DFT results

| Crystal | Space group | Theory | Remark | Largest atomic moment [μB] | Magnetisation [T] | Lead of parallel spins over the best other order [meV per magnetic atom] |
|---|---|---|---|---|---|---|
| Cu5CdSi8O20(OH)4 | P1, #1 | r2SCAN+U+rVV10 | the magnetic order is undecided | 0.75 | 0.03 | -5 |